| Compound | Symmetry | Theory | Colour CIELAB (L*) | Colour CIELAB (a*) | Colour CIELAB (b*) | Colour CIELAB (C*) |
|---|---|---|---|---|---|---|
| Hf₃Mo₂Pd | No. 65 | r²SCAN | 78 | -2 | 8 | 8 |
| Sr₄Ir₂Zn₃ | No. 12 | r²SCAN | 73 | 1 | 6 | 6 |
| CaScGe | No. 129 | r²SCAN | 72 | 4 | 0.00 | 4 |
| Mg₃Ga₈ | No. 71 | r²SCAN | 84 | 0.00 | -4 | 4 |